{"compound": "In4SeS3", "space_group": "P3m1", "method": "PBE+D3(BJ)", "lowest optical phonon at the zone centre (negative if imaginary) [cm⁻¹]": 22.21}
{"compound": "Li₂NiAs₂", "space_group": "Cmcm", "method": "MACE-MPA-0 (machine-learned potential)", "lowest optical phonon at the zone centre (negative if imaginary) [cm⁻¹]": 61.38}
{"compound": "α-Mg", "system": "biaxial ε∥ = -3.6%, (112̄0) plane", "method": "MEAM (force field)", "lowest optical phonon at the zone centre (negative if imaginary) [cm⁻¹]": 138.9}
{"compound": "TaP", "space_group": "I4₁md", "system": "+3.38% shear deformation between [100] and [001]", "method": "PBEsol", "lowest optical phonon at the zone centre (negative if imaginary) [cm⁻¹]": 143.7}
{"compound": "In₄TeSSe₂", "system": "isolated sheet", "method": "PBEsol", "lowest optical phonon at the zone centre (negative if imaginary) [cm⁻¹]": 35.74}
{"compound": "monoclinic In₂Ge₂O₇", "system": "uniaxially strained by +1% along [001]", "method": "PET-OMat-S (machine-learned potential)", "lowest optical phonon at the zone centre (negative if imaginary) [cm⁻¹]": -34.21}
{"compound": "InBNP", "space_group": "P3m1", "method": "PBE", "lowest optical phonon at the zone centre (negative if imaginary) [cm⁻¹]": 130.3}
{"compound": "wurtzite CdS", "system": "biaxial ε∥ = -0.75%, (0001) plane", "method": "PBE", "lowest optical phonon at the zone centre (negative if imaginary) [cm⁻¹]": 42.71}
{"compound": "PbF₂", "space_group": "Fm3̄m", "method": "RPBE", "lowest optical phonon at the zone centre (negative if imaginary) [cm⁻¹]": 68.07}
{"compound": "sellaite (MgF₂)", "system": "+3% biaxial strain in (001), no Poisson relaxation", "method": "PBE", "lowest optical phonon at the zone centre (negative if imaginary) [cm⁻¹]": 109.2, "mean electronic relative permittivity": 1.959, "lab value": "unstrained MgF2 (rutile, P42/mnm): electronic permittivity = 1.91"}
{"compound": "wurtzite InAs", "method": "PBE", "lowest optical phonon at the zone centre (negative if imaginary) [cm⁻¹]": 39.30}
{"compound": "Ba₂InNbO₆", "space_group": "P4/mmm", "system": "biaxial ε∥ = +2%, (001) plane", "method": "SevenNet-l3i5 (machine-learned potential)", "lowest optical phonon at the zone centre (negative if imaginary) [cm⁻¹]": -281.2}
{"compound": "BaAlSiH", "space_group": "P3m1", "method": "PBEsol", "lowest optical phonon at the zone centre (negative if imaginary) [cm⁻¹]": 145.3}
{"compound": "NbNiSi", "space_group": "F4̄3m", "system": "P = 4.5 GPa", "method": "LDA", "lowest optical phonon at the zone centre (negative if imaginary) [cm⁻¹]": 277.1}
{"compound": "NbS₂", "space_group": "R3̄m", "method": "GFN1-xTB (tight binding)", "lowest optical phonon at the zone centre (negative if imaginary) [cm⁻¹]": 158.7}
{"compound": "tetragonal WSi₂", "system": "biaxial ε∥ = -0.5%, (001) plane", "method": "PET-OMat-S (machine-learned potential)", "lowest optical phonon at the zone centre (negative if imaginary) [cm⁻¹]": 260.5}